Computed values

formula & method & VBM of the film relative to the substrate [eV] & CBM of the film relative to the substrate [eV] \\
\hline
I41/amd TiO2(112) on Pbam Bi2Al4O9(010) & r²SCAN+rVV10 with HSE06 band edges & -1.37 & -1.64 \\